Formula, Symmetry, System, Theory, Remark, E_form [eV]
Mn2NiGe, P4/mmm, "neutral H interstitial, 32-atom cell, from the pure elements", PET-OMat-S (machine-learned potential), -, -0.25
AlGa2In3As6, Pm, "neutral As-on-Ga antisite (site 1 of 2), 24-atom supercell, referenced to the pure elements", rev-vdW-DF2, doubtful: it includes the strain energy of another functional's geometry, 1.74
Sr6SeTe5, C2/m, "neutral Sr vacancy (site 1 of 2), 36-atom cell, from the pure elements", r²SCAN, -, 6.51
SnGe2Si7, Imm2, "neutral Si-on-Sn antisite, 50-atom supercell, referenced to the pure elements", PET-OMAD-S (machine-learned potential), -, -0.35
Y2Ni4AlSi3, P-4m2, "neutral Al-on-Y antisite, 30-atom cell, from the pure elements", DFT-LDA, doubtful: it includes the strain energy of another functional's geometry, 3.31
IrTa4C2, P21/m, "neutral Ta vacancy (3-fold site), 28-atom supercell, referenced to the pure elements", HSE, doubtful: it includes the strain energy of another functional's geometry, 4.19
SnInYBr6, P312, "neutral Br vacancy, 27-atom supercell, referenced to the pure elements", r2SCAN+rVV10, -, 3.32
Ir2TaZr, P4/mmm, "neutral Ir-on-Zr antisite, 32-atom supercell, referenced to the pure elements", PET-OMAD-S (machine-learned potential), -, -0.17
Cu4TiMg, P4/mmm, "neutral Cu vacancy (14-fold site), 24-atom supercell, referenced to the pure elements", AM05, doubtful: it includes the strain energy of another functional's geometry, 1.54
Ga5InSe5S, Cm, "neutral native Se interstitial, 36-atom supercell, referenced to the pure elements", r2SCAN+D4, -, 2.22
LaY5Al4, P4/mmm, "neutral Y vacancy (site 3 of 3), 40-atom cell, from the pure elements", HSE, doubtful: it includes the strain energy of another functional's geometry, 1.73
Nb4Hf3C2N5, Cm, "neutral Hf vacancy (site 2 of 3), 42-atom supercell, referenced to the pure elements", rev-vdW-DF2, doubtful: it includes the strain energy of another functional's geometry, 3.73
ZnHg2Mg2S5, Cm, "neutral Hg-on-S antisite (next to 1 Hg and 3 Mg), 30-atom supercell, referenced to the pure elements", LAK, doubtful: it includes the strain energy of another functional's geometry, 4.28
GaNbMg14, P-6m2, "neutral interstitial O, 32-atom supercell, referenced to the pure elements", HSE, doubtful: it includes the strain energy of another functional's geometry, -4.30
Cd2Mg2S3Se, Cm, "neutral Mg vacancy (next to 4 S), 32-atom supercell, referenced to the pure elements", r2SCAN+rVV10, doubtful: it includes the strain energy of another functional's geometry, 6.30
AuCo3Sb12, R-3, "neutral Sb vacancy (next to 1 Au, 1 Co and 2 Sb), 32-atom supercell, referenced to the pure elements", GGA-PBEsol, -, 1.77
ZnAg3Sc2Mg2, P-4m2, "neutral Sc vacancy, 32-atom supercell, referenced to the pure elements", r²SCAN, -, 2.19
Al3Cu2Ba, Cmcm, "neutral Cu vacancy, 24-atom supercell, referenced to the pure elements", r2SCAN+SOC, doubtful: it includes the strain energy of another functional's geometry, 1.59
Pd2HfSi2, I4/mmm, "neutral Hf vacancy, 25-atom supercell, referenced to the pure elements", r²SCAN, -, 2.88
Al2Ga4P3Sb3, P3m1, "neutral Al vacancy (next to 3 P and 1 Sb), 36-atom supercell, referenced to the pure elements", HSE, doubtful: it includes the strain energy of another functional's geometry, 3.74
Rh5RuY6, Cmmm, "neutral Y-on-Rh antisite (site 1 of 3), 36-atom supercell, referenced to the pure elements", SevenNet-l3i5 (machine-learned potential), -, 2.64
InGa3Al4Se8, P3m1, "neutral Ga vacancy (site 3 of 3), 48-atom cell, from the pure elements", MACE-MPA-0 (machine-learned potential), doubtful: it includes the strain energy of another functional's geometry, 1.30
CuIr2Ta, I4/mmm, "neutral Cu vacancy, 32-atom supercell, referenced to the pure elements", HSE, doubtful: it includes the strain energy of another functional's geometry, 1.86
RhMg4Ca, Pmma, "neutral interstitial O, 48-atom supercell, referenced to the pure elements", SevenNet-0 (machine-learned potential), -, -4.33
SnY5Te4, I4/m, "neutral native Sn interstitial, 30-atom supercell, referenced to the pure elements", PET-OMAD-S (machine-learned potential), -, 3.78
Pb5CdSe3Te3, P1, "neutral Cd-on-Te antisite (next to 6 Pb), 24-atom cell, from the pure elements", HSE, doubtful: it includes the strain energy of another functional's geometry, 2.48
Mg2Zn5Te7, Imm2, "neutral Mg-on-Te antisite (site 4 of 4), 28-atom cell, from the pure elements", GGA-PBEsol, -, 3.07
Sn2Cu2AgNi3, P-4m2, "neutral Ag-on-Cu antisite, 32-atom supercell, referenced to the pure elements", PET-MAD-S 1.6 (machine-learned potential), -, 0.45
AlIn2Hf9, P4/mmm, "neutral In vacancy, 24-atom supercell, referenced to the pure elements", optB88-vdW, doubtful: it includes the strain energy of another functional's geometry, 3.14
Al5Ti2, P-1, "neutral Al-on-Ti antisite, 28-atom supercell, Al-rich conditions", HSE, doubtful: it includes the strain energy of another functional's geometry, -0.49
Ag2PdF5, P-1, "neutral Ag vacancy, 32-atom supercell, referenced to the pure elements", GGA-PBEsol, -, 0.09
CaBa5, P4/mmm, "neutral native Ca interstitial, 24-atom supercell, Ca-rich conditions", HSE, doubtful: it includes the strain energy of another functional's geometry, 1.65